Simulation summary

Calculations on GaZnY₃ (Cmcm) with DFT-r2SCAN (remark: metallic, and in good metals electrons carry most of the heat) yield a B/G ratio of 1.56, a vl of 4.56 km/s, a transverse wave speed cT of 2.68 km/s, an average speed of sound of 2.97 km/s, a Debye temperature (ΘD) of 303 K and a glass limit of κ_lat of 0.65 W/mK. With DFT-r2SCAN, we obtain for K₂Rb₃IO₆ (C2/m) an elastic stiffness C46 of -2.9 GPa. With r²SCAN+U, we obtain for Li5V(PO4)2F2 (P21/c) a mean atoms-in-molecules (AIM) charge on Li of 0.91 e, a mean atoms-in-molecules (AIM) charge on V of 2.03 e, a mean atoms-in-molecules (AIM) charge on P of 3.88 e, a mean atoms-in-molecules (AIM) charge on O of -1.58 e and a mean atoms-in-molecules (AIM) charge on F of -0.84 e. With DFT-r2SCAN, we obtain for GaAg₃La (Cm) a position of the reflectivity dip of 440 nm and a R_min at the reflectivity dip of 44 %. With DFT-r2SCAN, we obtain for Ti₄GeSi₃ (P2₁/m) a titanium 3d density of states at the Fermi energy per eV per titanium atom of 0.39, a germanium 4s density of states at the Fermi energy per eV per germanium atom of 0.003, a germanium 4p density of states at the Fermi energy per eV per germanium atom of 0.039 and a silicon 3p density of states at the Fermi energy per eV per silicon atom of 0.039. With DFT-r2SCAN, we obtain for NbRhO₄ (C2/m) a Bader volume averaged over Rh sites of 12.0 Å³, a Bader volume averaged over Nb sites of 9.8 Å³ and a Bader volume averaged over O sites of 13.6 Å³. With DFT-r2SCAN, we obtain for Pd₃Sc₂La (P4/mmm) a bare intraband plasma frequency ħω_p of 5.01 eV, a minimum unscreened ħω_p over polarizations of 3.48 eV, a lowest plasmon excitation energy of 10.82 eV, a Q_LSP (−ε′/ε″) at 633 nm of 0.54, a solar absorptance αs (opaque) of 39 % and a T_vis of a 10 nm film of 40 %. Calculations on LiTlPbO4 (Imma) with DFT-r2SCAN yield a CBM effective mass of 0.33 m0. Calculations on SnAl₃Au₄Ca₂ (P4̄m2) with DFT-r2SCAN yield a volume per atom of 21.0 Å^3/atom. Calculations on ZrNpSr₂O₆ (C2/m) with DFT-r2SCAN yield a volume per atom of 14.9 Å^3/atom. With r²SCAN+U, we obtain for CrSnB₂O₆ (P1̄) a formation enthalpy of -2.30 eV atom⁻¹. With DFT-r2SCAN, we obtain for RhRu₂Y₄ (R3̄m) a volume per atom of 22.2 Å^3/atom. With DFT-r2SCAN, we obtain for Hf₅ScP₆ (C2/m) a ρλ along the worst axis of 14.8 ×10⁻¹⁶ Ω m². With DFT-r2SCAN, we obtain for RhV₂Ge (P2₁/m) a volume per atom of 13.7 Å^3/atom. Calculations on Fe₂Tl₂Br₇ (Cm) with r²SCAN+U+rVV10 yield an absolute difference between majority- and minority-spin VBM energies of 0.03 eV and a spin splitting between the conduction band edges of 1.36 eV. Calculations on Sc₃AsS₂ (P3̄m1) with DFT-HSE06 yield a theoretical E_gap of 0.00 eV. With DFT-r2SCAN, we obtain for Sc4RhZn2Al (R-3m) a number of 3d electrons per scandium atom in filled states of 2.0, a band center ε_3d − EF of occupied Sc states of -1.85 eV, a number of 4d electrons per rhodium atom in filled states of 8.4, a band center ε_4d − EF of occupied Rh states of -2.78 eV, a number of 3d electrons per zinc atom in filled states of 9.9 and a band center ε_3d − EF of occupied Zn states of -7.36 eV. Calculations on CaAg4Al2 (I4/mmm) with DFT-r2SCAN yield an imaginary part of the interband dielectric function at 3 eV of 8.8 and an imaginary part of the interband dielectric function at 5 eV of 4.1. Calculations on Cu2Si (Cm) with DFT-r2SCAN yield a bare plasma frequency ωpl of 5.70 eV, a vF,rms of 7.81 ×10⁵ m/s, a ρ0λ product of 13.0 ×10⁻¹⁶ Ω m², a ħω_p,min of 5.60 eV, a ħω_p (max) of 5.89 eV and an electrical resistivity times electron mean free path (ρ·λ) for transport along the best axis of 12.5 ×10⁻¹⁶ Ω m². With DFT-r2SCAN, we obtain for MgPd2Zn (P4/mmm) a N(EF) of 0.23 per eV per atom. Calculations on Ru2GaB (Cmcm) with DFT-r2SCAN yield a ruthenium 4d density of states at the Fermi energy per eV per ruthenium atom of 0.52, a gallium 4s density of states at the Fermi energy per eV per gallium atom of 0.008, a gallium 4p density of states at the Fermi energy per eV per gallium atom of 0.075 and a boron 2p density of states at the Fermi energy per eV per boron atom of 0.071. With DFT-r2SCAN, we obtain for Ba2ScPd4Sb3 (P-4m2) a bare intraband plasma frequency ħω_p of 3.10 eV, a minimum unscreened ħω_p over polarizations of 2.32 eV, a lowest plasmon excitation energy of 12.26 eV, a Q_LSP (−ε′/ε″) at 633 nm of 0.01, a solar absorptance αs (opaque) of 51 % and a T_vis of a 10 nm film of 40 %. Calculations on Pt₂Pd₂Ni (R3̄m) with r²SCAN + spin-orbit coupling yield a MAE density of 2.85 MJ/m³, a magnetic anisotropy energy (MAE) of 1.3 meV per magnetic atom, a magnetic anisotropy field HK of 19 T, a magnetic hardness parameter √(K/(μ₀M_s²)) of 4.94, a theoretical (BH)_max of 29 kJ/m³ and a magnetic polarization J (spin only) of 0.38 T. With DFT-r2SCAN, we obtain for Zn₃RhNi₂ (Cmmm) a volume-specific absorption cross-section σ_abs/V of a small sphere in H₂O (400–700 nm) of 22 μm²/μm³ and a volume-specific absorption cross-section σ_abs/V of a small sphere in H₂O (700–1350 nm) of 5.2 μm²/μm³. With r²SCAN+rVV10, we obtain for ScMnBa₂Se₅ (Cmc2₁) a formation enthalpy of -1.82 eV atom⁻¹. With DFT-r2SCAN, we obtain for Ir₂NbMg (P4/mmm) a bandwidth of hyperbolic dispersion of 0.00 eV and a mean interband ε″ (800–2500 nm) of 18. Calculations on WFeLaO₆ (Pc) with r²SCAN+U yield a net magnetic moment μ of 0.00 Bohr magnetons per atom. With DFT-r2SCAN, we obtain for RbFeZrS3 (Cmcm) a charge-current spin polarization Pj of -100 %. With DFT-r2SCAN, we obtain for CoFr₃H₆ (Fm3̄m) a formation enthalpy of -0.21 eV atom⁻¹. With DFT-r2SCAN, we obtain for Ag₂BaF₈ (I422) a volume per atom of 17.6 Å^3/atom. With DFT-r2SCAN, we obtain for Sn₂Ga₂Ba (I4/mmm) a volume per atom of 27.7 Å^3/atom. With r²SCAN+rVV10 shifted to the HSE06 gap, we obtain for C₁₄H₁₂N₂O₃ (P1̄) a direct absorption edge (α = 1 μm⁻¹) of 3.71 eV, a theoretical E_onset − Eg of 0.01 eV, a direct absorption edge (α = 10 μm⁻¹) of 3.85 eV, a 589 nm absorption coefficient due to k-conserving transitions of 0.00 per μm and a theoretical maximum power conversion efficiency of a 0.5 μm thick solar cell from direct absorption of 0.5 %.